First-principles data

| Crystal | Space group | Theory | Remark | Energy of mixing ΔE_mix (reference states: InN and InBi, both in space group F-43m) [meV/atom] |
|---|---|---|---|---|
| In4Bi3N | P-43m | vdW-DF-cx | doubtful: the cell and its end members may not have kept one structure | 184.2 |